Computed values

* ordered Sr0.5Ca0.5S3 (C2, #5): r2SCAN shifted to the HSE06 gap index of refraction along b at a wavelength of 589 nm 2.40, principal index of refraction at λ = 589 nm with vibration direction 24° from c 2.40, index of refraction at 23° to the a-axis for a wavelength of 589 nm 2.49
* C14H14N2O4Zn (P-1, #2): r2SCAN+rVV10 shifted to the HSE06 gap index of refraction at 43° to the a-axis for a wavelength of 589 nm 1.55, index of refraction at 48° to the a-axis for a wavelength of 589 nm 1.83, principal index of refraction at λ = 589 nm with vibration direction 51° from c 1.89